Computed values

Sc(0001) bonded to Sc₂O₃(110)
functional: r2SCAN+rVV10 with HSE06 band edges
electron Schottky barrier: 1.01 eV

Pm-3m Ni3Si(100) on Pm-3m SrTiO3(100)
functional: r2SCAN+rVV10 with HSE06 band edges
remark: this method failed a lab check: a barrier's change between two metals on one substrate
electron Schottky barrier: 0.435 eV
hole Schottky barrier: 2.90 eV

ThNi₂(10-11)/Sr₃BiN(100) interface
functional: r2SCAN+rVV10 with HSE06 band edges
remark: this method failed a lab check: a barrier's change between two metals on one substrate
electron Schottky barrier: 0.190 eV

CoSi₂/CdTe(001) interface
functional: r2SCAN with HSE06 band edges
remark: this method failed a lab check: a barrier's change between two contacts on one III–V crystal; this method failed a lab check: a barrier's change between two nitrides or other such compounds on Si or Ge
electron Schottky barrier: 0.681 eV
hole Schottky barrier: 0.562 eV

In(101)/ML HfSe₂ junction
functional: r2SCAN+rVV10 with HSE06 band edges
remark: this method failed a lab check: a barrier's change between two contacts, against spectra
electron Schottky barrier: 0.182 eV
hole Schottky barrier: 0.954 eV

V/BAs(001) interface
functional: r2SCAN with HSE06 band edges
remark: this method failed a lab check: a barrier's change between two contacts on one III–V crystal; this method failed a lab check: a barrier's change between two nitrides or other such compounds on Si or Ge
electron Schottky barrier: 0.846 eV
hole Schottky barrier: 0.915 eV

C2/m Pt3Si(11-1) on Fm-3m CaS(100)
functional: r2SCAN+rVV10 with HSE06 band edges
remark: this method failed a lab check: a barrier's change between two metals on one substrate
electron Schottky barrier: 1.19 eV
hole Schottky barrier: 2.21 eV

NiSi₂(111)/InGaZnO₄(11-20) interface
functional: r2SCAN+rVV10 with HSE06 band edges
remark: this method failed a lab check: a barrier's change between two metals on one substrate
electron Schottky barrier: -0.131 eV
hole Schottky barrier: 3.12 eV

Al(111)/SiO₂(101) (P4₁2₁2) interface
functional: r2SCAN+rVV10 with HSE06 band edges
remark: this method failed a lab check: a barrier's change between two metals on one substrate
electron Schottky barrier: 2.61 eV
hole Schottky barrier: 4.94 eV
experiment: Al on SiO2 (amorphous): Schottky barrier for electrons = 3.1 eV (film, approximate value)

amorphous Al₀.₅Y₀.₅O₀.₉₁N₀.₃₉/4H-SiC stack
functional: r2SCAN with hybrid band edges
remark: a learned potential made the glass; this method failed a lab check: barrier for electrons
conduction-band edge of Al₀.₅Y₀.₅O₀.₉₁N₀.₃₉ above that of 4H-SiC: 0.348 eV

TaSb₂(20-1)/AlN(11-20) interface
functional: r2SCAN+rVV10 with HSE06 band edges
remark: this method failed a lab check: a barrier's change between two metals on one substrate
electron Schottky barrier: 2.80 eV
hole Schottky barrier: 2.84 eV

Ni₃Sn₄(001)/FeSi₂(110) interface
functional: r2SCAN+rVV10 with HSE06 band edges
remark: this method failed a lab check: a barrier's change between two metals on one substrate
electron Schottky barrier: 1.05 eV
hole Schottky barrier: 0.574 eV

IrGe(001)/GaP(100) interface
functional: r2SCAN+rVV10 with HSE06 band edges
remark: this method failed a lab check: a barrier's change between two metals on one substrate
electron Schottky barrier: 1.37 eV
hole Schottky barrier: 0.844 eV

Al(111)/HfO₂(011) (Pbca) interface
functional: r2SCAN+rVV10 with HSE06 band edges
remark: this method failed a lab check: a barrier's change between two metals on one substrate
electron Schottky barrier: 1.65 eV
hole Schottky barrier: 4.35 eV
experiment: Al on HfO2: Schottky barrier for electrons = 2.3 eV (film, zero-field, Al/HfO2/SiO2/Si stack, internal photoemission)

P-62m Pt2Ge(10-11) on Fm-3m CaO(100)
functional: r2SCAN+rVV10 with HSE06 band edges
remark: this method failed a lab check: a barrier's change between two metals on one substrate
electron Schottky barrier: 3.11 eV
hole Schottky barrier: 2.20 eV

La₂BiO₂(101)/Na₂Te(110) interface
functional: r2SCAN+rVV10 with HSE06 band edges
remark: this method failed a lab check: a barrier's change between two metals on one substrate
electron Schottky barrier: -0.331 eV
hole Schottky barrier: 3.05 eV

Hf₃Ge₂(110)/AlSb(110) interface
functional: r2SCAN+rVV10 with HSE06 band edges
remark: this method failed a lab check: a barrier's change between two metals on one substrate
electron Schottky barrier: 0.882 eV
hole Schottky barrier: 0.672 eV

Y₃Si₅/ZnS(110) interface
functional: r2SCAN with HSE06 band edges
remark: this method failed a lab check: a barrier's change between two contacts on one III–V crystal; this method failed a lab check: a barrier's change between two nitrides or other such compounds on Si or Ge
electron Schottky barrier: 1.15 eV
hole Schottky barrier: 2.21 eV

I4/mcm CoSn2(110) on C2/c ZnSiO3(100)
functional: r2SCAN+rVV10 with HSE06 band edges
remark: this method failed a lab check: a barrier's change between two metals on one substrate
electron Schottky barrier: 2.01 eV
hole Schottky barrier: 3.54 eV

Ir(001) on ZrO2(001) (baddeleyite structure)
functional: r2SCAN+rVV10 with HSE06 band edges
electron Schottky barrier: 1.87 eV

TiSi(001)/MgO₂H₂(0001) interface
functional: r2SCAN+rVV10 with HSE06 band edges
remark: this method failed a lab check: a barrier's change between two metals on one substrate
electron Schottky barrier: 1.97 eV
hole Schottky barrier: 4.57 eV

YAs/InAlP₂(001) interface
functional: r2SCAN with HSE06 band edges
remark: this method failed a lab check: a barrier's change between two contacts on one III–V crystal; this method failed a lab check: a barrier's change between two nitrides or other such compounds on Si or Ge
electron Schottky barrier: 0.431 eV
hole Schottky barrier: 1.80 eV

Ca/Si(110) interface
functional: r2SCAN with HSE06 band edges
electron Schottky barrier: 0.568 eV
hole Schottky barrier: 0.551 eV
experiment: Ca on Si: Schottky barrier for electrons = 0.4 eV (n-type Si, polycrystalline metal, I-V)

ZrTe₃(001)/rhombohedral Al₂O₃(0001) interface
functional: r2SCAN+rVV10 with HSE06 band edges
remark: this method failed a lab check: a barrier's change between two metals on one substrate
electron Schottky barrier: 6.41 eV
hole Schottky barrier: 1.78 eV

Fe(110) bonded to rutile-structured GeO₂(110)
functional: r2SCAN+rVV10 with HSE06 band edges
electron Schottky barrier: 0.806 eV

Nb₃Si₂(110)/Ca₃GeO(100) interface
functional: r2SCAN+rVV10 with HSE06 band edges
remark: this method failed a lab check: a barrier's change between two metals on one substrate
electron Schottky barrier: 0.479 eV
hole Schottky barrier: 0.131 eV

Ti(10-10)/TlBr(110) interface
functional: r2SCAN+rVV10 with HSE06 band edges
remark: this method failed a lab check: a barrier's change between two metals on one substrate
electron Schottky barrier: 0.368 eV
hole Schottky barrier: 1.48 eV

TaN(100)/ML HfSe₂ junction
functional: r2SCAN+rVV10 with HSE06 band edges
remark: this method failed a lab check: a barrier's change between two contacts, against spectra
electron Schottky barrier: 0.180 eV
hole Schottky barrier: 0.956 eV

TiSi₂/GaAs(110) interface
functional: r2SCAN with HSE06 band edges
remark: this method failed a lab check: a barrier's change between two contacts on one III–V crystal; this method failed a lab check: a barrier's change between two nitrides or other such compounds on Si or Ge
electron Schottky barrier: 0.571 eV
hole Schottky barrier: 0.654 eV
experiment: TiSi2 on GaAs: Schottky barrier for electrons = 0.76 eV (after RTA, ideality factor 1.09)

YB₆(110)/CaS(100) interface
functional: r2SCAN+rVV10 with HSE06 band edges
remark: this method failed a lab check: a barrier's change between two metals on one substrate
electron Schottky barrier: 0.836 eV
hole Schottky barrier: 2.56 eV

P63/mmc Ti(10-11) on Pm-3m SrTiO3(100)
functional: r2SCAN+rVV10 with HSE06 band edges
remark: this method failed a lab check: a barrier's change between two metals on one substrate
electron Schottky barrier: 0.184 eV
hole Schottky barrier: 3.15 eV

Al on GaP(001)
functional: r2SCAN with HSE06 band edges
remark: this method failed a lab check: a barrier's change between two contacts on one III–V crystal; this method failed a lab check: a barrier's change between two nitrides or other such compounds on Si or Ge
electron Schottky barrier: 1.29 eV
hole Schottky barrier: 0.940 eV
experiment: Al on GaP: Schottky barrier for electrons = 1.05 eV (300 K, n-type, chemically etched surface, photoresponse), Schottky barrier for holes = 1.17 eV (interface Fermi level above valence band maximum)